When AgAuCl4 in C2/c is calculated with the Bethe-Salpeter equation (on r2SCAN's bands), the Bethe-Salpeter binding energy E<sub>b</sub> of the first singlet exciton is 0.366 eV, the splitting between the lowest singlet and the lowest bright exciton is 89 meV and the ΔE<sub>ST</sub> is 193.6 meV.
We ran the Bethe-Salpeter equation (on r2SCAN's bands) on orthorhombic NH<sub>2</sub>F<sub>7</sub> in Cmm2 and found that its Bethe-Salpeter binding energy E<sub>b</sub> of the first singlet exciton is 2.050 eV, its splitting between the lowest singlet and the lowest bright exciton is 454 meV and its total oscillator strength of the lowest bright exciton is 0.15 per nm³.
When monoclinic P<sub>8</sub>O<sub>19</sub> in Pm (gap: G0W0) is calculated with the Bethe-Salpeter equation (on r2SCAN's bands), the Bethe-Salpeter binding energy E<sub>b</sub> of the first singlet exciton is 1.469 eV, the splitting between the lowest singlet and the lowest bright exciton is 0.000 meV, the energy difference ΔE between the first non-dark singlet state and the lowest singlet state is 0.000 meV, the total oscillator strength of the lowest bright exciton is 1.36 per nm³, the polarization-maximized oscillator strength of the lowest bright excitonic transition is 4.1 per nm³ and the ΔE<sub>ST</sub> is 2182.4 meV.
We ran the Bethe-Salpeter equation (on r2SCAN's bands) on Cd2B2O5 in P-1 (gap: G0W0) and found that its Bethe-Salpeter binding energy E<sub>b</sub> of the first singlet exciton is 0.539 eV and its energy difference ΔE between the first non-dark singlet state and the lowest singlet state is 132 meV.
When orthorhombic TiSnO<sub>4</sub> in Cmm2 is calculated with the Bethe-Salpeter equation (on r2SCAN's bands), the Bethe-Salpeter binding energy E<sub>b</sub> of the first singlet exciton is 0.444 eV and the ΔE<sub>ST</sub> is 33.1 meV.
When HP3-SiS<sub>2</sub> (gap: HSE06) is calculated with the Bethe-Salpeter equation (on r2SCAN's bands), the Bethe-Salpeter binding energy E<sub>b</sub> of the first singlet exciton is 0.209 eV.
When rhombohedral CsSnF<sub>3</sub> in R3m is calculated with the Bethe-Salpeter equation (on r2SCAN's bands), the Bethe-Salpeter binding energy E<sub>b</sub> of the first singlet exciton is 0.703 eV, the splitting between the lowest singlet and the lowest bright exciton is 0.000 meV, the total oscillator strength of the lowest bright exciton is 3.40 per nm³ and the ΔE<sub>ST</sub> is 722.0 meV.
When Li2CN2 in I4/mmm is calculated with the Bethe-Salpeter equation (on r2SCAN's bands), the Bethe-Salpeter binding energy E<sub>b</sub> of the first singlet exciton is 1.058 eV and the ΔE<sub>ST</sub> is 694.8 meV.
We ran the Bethe-Salpeter equation (on r2SCAN's bands) on orthorhombic Ba<sub>2</sub>GaSbS<sub>5</sub> in Pnma (gap: HSE06) and found that its Bethe-Salpeter binding energy E<sub>b</sub> of the first singlet exciton is 0.282 eV, its splitting between the lowest singlet and the lowest bright exciton is 14 meV, its energy difference ΔE between the first non-dark singlet state and the lowest singlet state is 14 meV, its total oscillator strength of the lowest bright exciton is 1.01 per nm³, its polarization-maximized oscillator strength of the lowest bright excitonic transition is 3.0 per nm³ and its ΔE<sub>ST</sub> is 249.8 meV.
We ran the Bethe-Salpeter equation (on r2SCAN's bands) on trigonal K<sub>2</sub>Ga<sub>2</sub>O(BO<sub>3</sub>)<sub>2</sub> in P321 (gap: G0W0) and found that its Bethe-Salpeter binding energy E<sub>b</sub> of the first singlet exciton is 0.928 eV, its splitting between the lowest singlet and the lowest bright exciton is 0.000 meV, its energy difference ΔE between the first non-dark singlet state and the lowest singlet state is 0.000 meV, its total oscillator strength of the lowest bright exciton is 0.22 per nm³, its polarization-maximized oscillator strength of the lowest bright excitonic transition is 0.3 per nm³ and its ΔE<sub>ST</sub> is 278.1 meV.
When KNaLi12S7 in P-6 (gap: G0W0) is calculated with the Bethe-Salpeter equation (on r2SCAN's bands), the Bethe-Salpeter binding energy E<sub>b</sub> of the first singlet exciton is 0.427 eV, the splitting between the lowest singlet and the lowest bright exciton is 0.000 meV, the energy difference ΔE between the first non-dark singlet state and the lowest singlet state is 0.000 meV, the total oscillator strength of the lowest bright exciton is 0.78 per nm³, the polarization-maximized oscillator strength of the lowest bright excitonic transition is 2.3 per nm³ and the ΔE<sub>ST</sub> is 50.2 meV.
We ran the Bethe-Salpeter equation (on r2SCAN's bands) on ZnC8N6 in Pmna and found that its Bethe-Salpeter binding energy E<sub>b</sub> of the first singlet exciton is 2.035 eV, its energy difference ΔE between the first non-dark singlet state and the lowest singlet state is 1324 meV and its ΔE<sub>ST</sub> is 210.9 meV.